Computed values

Calculations on Hf4PdCu (Cmmm) with r2SCAN yield a calculated band gap of 0.00 eV.
With DD-r2SCANH with spin-orbit coupling, we obtain for Rb2HfF6 (rubidium hafnium fluoride) (P-3m1) a calculated band gap of 13.14 eV.
Calculations on Ca2BiScO6 (P21/c) with HSE06 yield a calculated band gap of 3.78 eV.
With HSE06, we obtain for NaGeTaO5 (C2/c) a calculated band gap of 5.16 eV.